DFT results

Task: estimate the r2SCAN result for silicon carbide (SiC) (P6_3mc, no. 186) (6H polytype, pure shear stress on the (10-10) plane in the [-12-10] direction).
Answer: minimum eigenvalue of the acoustic tensor at 24.5% shear strain 45.0 GPa